## zinc-blende SiGe (space group F-43m), interstitial Mn, an ordered alloy, charge +1, spin 2, about C3v symmetry, nucleus: Mn with 4 Si at 2.40 to 2.52 Å and 6 Ge at 2.81 to 2.83 Å, part of the defect and with the most spin
HSE results
remark: transition-metal guests' couplings missed their lab check; the orbital term is left out, and may be large
isotropic ⁵⁵Mn hyperfine coupling a: -107 MHz
axial ⁵⁵Mn hyperfine coupling b (A∥ = a + 2b): -17.0 MHz